Calculations on the (111) Os₂LaB₂ surface (space group Fddd) with r2SCAN yield an adsorption energy of whole N2 in r2SCAN of -1.50 eV.